With PET-OMat-S (machine-learned potential), we obtain for rhombohedral AuMnS$_{2}$ (space group R-3m, rhombohedral) a compression modulus of 85 GPa. Calculations on tetragonal Sn$_{2}$CSi (space group P-4m2, tetragonal) with r²SCAN yield a lowest optical-branch frequency at the BZ center (negative for an imaginary mode) of 90.43 cm^-1. Calculations on trigonal TaNb$_{2}$N$_{3}$ (space group P-3m1, trigonal) with GGA-PBE yield a formation energy from the elements of -0.95 eV atom⁻¹. Calculations on LiLaZrTiO6 (space group P2/m) with MACE-MPA-0 (machine-learned potential) yield a lowest optical-branch frequency at the BZ center (negative for an imaginary mode) of -257.3 cm^-1. With PET-OMat-S (machine-learned potential), we obtain for monoclinic RuPtGeSi (space group P2$_{1}$, monoclinic) a formation energy from the elements of -0.39 eV atom⁻¹. Calculations on orthorhombic RuPtPdNi (space group Pmmm, orthorhombic) (on the lattice of FePtPdNi) with GGA-PBEsol yield a density of states within about 0.2 eV of the Fermi energy of 1.502 states/eV per atom, an avg. Fermi velocity v$_{F}$ of 2.992 10⁵ m/s and a largest atomic spin magnetic moment of 0.000 μ_B. With GGA-PBE, we obtain for monoclinic HfPtSe$_{2}$Te$_{2}$ (space group P2/m, monoclinic) (at 1 GPa) a density of states within about 0.2 eV of the Fermi energy of 0.238 states/eV per atom. Calculations on Sr2GaTaO6 (space group Fm-3m) (+2% biaxial strain in the (110) plane) with GGA-PBEsol (remark: without LO-TO splitting) yield a maximum zone-center phonon frequency (no LO-TO splitting) of 829 cm^-1. With PET-MAD-S 1.6 (machine-learned potential), we obtain for trigonal Cu$_{2}$InGaO$_{4}$ (space group P-3m1, trigonal) (+1% biaxial strain in the (10-10) plane) a V/N of 12.4 A^3/atom. Calculations on SbP4TaO10 (space group Pc) (-1% biaxial strain in the (010) plane) with GGA-PBE yield a unit-cell parameter a of 7.796 Å, a b-axis length of 10.19 Å, a unit cell dimension c of 6.700 Å, a ρ of 3.991 g/cm³, a mean NN distance of 1.677 Å and a shortest bond length from O to its first coordination sphere of 1.587 Å. Calculations on rhombohedral Sc$_{2}$As$_{2}$Te$_{3}$ (space group R-3m, rhombohedral) with PBE+D3(BJ) yield a calculated band gap E$_{g}$ of 0.00 eV. Calculations on tetragonal NiAl$_{2}$ (space group I4/mmm, tetragonal) with MACE-MPA-0 (machine-learned potential) yield a formation energy from the elements of -0.38 eV atom⁻¹.